Computed values

Within r2SCAN, Fe–Cr–Zr–P metallic glass (53 at.% Fe, 18 at.% Cr, 9 at.% Zr and 20 at.% P) (remark: a learned potential made the glass; this method failed its lab check) is found to have a phononic thermal conductivity kph at room temperature of 0.73 W/m-K.
Within r2SCAN, Fe–Ni–B metallic glass (35 at.% Fe, 30 at.% Ni and 35 at.% B) (remark: a learned potential made the glass; this method failed its lab check) is found to have a phononic thermal conductivity kph at room temperature of 0.84 W/m-K.
Co–Hf–Mo metallic glass (79 at.% Co, 15 at.% Hf and 6 at.% Mo) was studied in r2SCAN (remark: a learned potential made the glass; this method failed its lab check), where its phononic thermal conductivity kph at room temperature equals 0.65 W/m-K.
Within r2SCAN, amorphous Zr66.7Co33.3 (remark: a learned potential made the glass; this method failed its lab check) is found to have a phononic thermal conductivity kph at room temperature of 0.63 W/m-K.
amorphous Fe42Co34B24 was studied in r2SCAN (remark: a learned potential made the glass; this method failed its lab check), where its phononic thermal conductivity kph at room temperature equals 0.93 W/m-K.
amorphous Ni78B22 was studied in r2SCAN (remark: a learned potential made the glass; this method failed its lab check), where its phononic thermal conductivity kph at room temperature equals 0.99 W/m-K.
Fe–Zr–B metallic glass (66 at.% Fe, 16 at.% Zr and 18 at.% B) was studied in r2SCAN (remark: a learned potential made the glass; this method failed its lab check), where its phononic thermal conductivity kph at room temperature equals 0.72 W/m-K.
Within r2SCAN, Co–Nb–P metallic glass (79 at.% Co, 10 at.% Nb and 11 at.% P) (remark: a learned potential made the glass; this method failed its lab check) is found to have a phononic thermal conductivity kph at room temperature of 0.84 W/m-K.
Within r2SCAN, Co–Ta–Zr–B metallic glass (84 at.% Co, 4 at.% Ta, 4 at.% Zr and 8 at.% B) (remark: a learned potential made the glass; this method failed its lab check) is found to have a phononic thermal conductivity kph at room temperature of 0.84 W/m-K.
Within r2SCAN, Fe–Zr–B metallic glass (77 at.% Fe, 11 at.% Zr and 12 at.% B) (remark: a learned potential made the glass; this method failed its lab check) is found to have a phononic thermal conductivity kph at room temperature of 0.83 W/m-K.
Co–Ti–B metallic glass (61 at.% Co, 19 at.% Ti and 20 at.% B) was studied in r2SCAN (remark: a learned potential made the glass; this method failed its lab check), where its phononic thermal conductivity kph at room temperature equals 0.85 W/m-K.
Within r2SCAN, Co–Fe–B–P metallic glass (39 at.% Co, 34 at.% Fe, 22 at.% B and 5 at.% P) (remark: a learned potential made the glass; this method failed its lab check) is found to have a phononic thermal conductivity kph at room temperature of 0.87 W/m-K.
Within r2SCAN, Fe–Co–Ni–Zr metallic glass (30 at.% Fe, 28 at.% Co, 22 at.% Ni and 20 at.% Zr) (remark: a learned potential made the glass; this method failed its lab check) is found to have a phononic thermal conductivity kph at room temperature of 0.79 W/m-K.
Co–Fe–B–P metallic glass (65 at.% Co, 5 at.% Fe, 25 at.% B and 5 at.% P) was studied in r2SCAN (remark: a learned potential made the glass; this method failed its lab check), where its phononic thermal conductivity kph at room temperature equals 0.91 W/m-K.
Within r2SCAN, Fe–Nb–B metallic glass (82 at.% Fe, 5 at.% Nb and 13 at.% B) (remark: a learned potential made the glass; some cells are partly ordered; this method failed its lab check) is found to have a phononic thermal conductivity kph at room temperature of 0.89 W/m-K.
Within r2SCAN, Cu–Nb–Ti–Zr–Co metallic glass (22.5 at.% Cu, 22.5 at.% Nb, 22.5 at.% Ti, 22.5 at.% Zr and 10 at.% Co) (remark: a learned potential made the glass; this method failed its lab check) is found to have a phononic thermal conductivity kph at room temperature of 0.71 W/m-K.